At the r2SCANh level, Bi1 F1 O1 (space group R3̄m, no. 166) (sheared by +4.5% between the [11̄00] and [0001] axes) shows a calculated smallest direct gap of 4.412 eV. In the lab, unstrained Bi1 F1 O1 (P4/nmm) shows a band gap of 3.4 eV. At the GGA-PBEsol level, Fe4Rh (space group I4/m) shows a total magnetic moment per atom of 2.19 Bohr magnetons per atom. In the lab, Fe0.8Rh0.2 (alloy) shows a saturation moment per atom of 2.42 μB.